Formula & Symmetry & Theory & Result \\
\hline
C$_{25}$H$_{31}$O$_2$Rh & P1, no. 1 & r2SCAN+rVV10 shifted to the HSE06 gap & refractive index for 589 nm light polarised at an angle of 47° to the b-axis 1.68; n(589 nm) at 39° from the a axis 1.86; n(589 nm) at 51° from c 1.91 \\
NiCaO$_3$ & R$\bar{3}$c, no. 167 & r2SCAN+U & principal component of the electric field gradient at the calcium site 2.24 ×10²¹ V/m²; EFG asymmetry parameter η at the Ca site 0.00; absolute value of the nuclear quadrupole coupling constant of calcium 2.21 MHz; max. NQR freq. (Ca) 0.474 MHz; principal component of the electric field gradient at the nickel site -0.94 ×10²¹ V/m²; EFG asymmetry parameter η at the Ni site 0.00 \\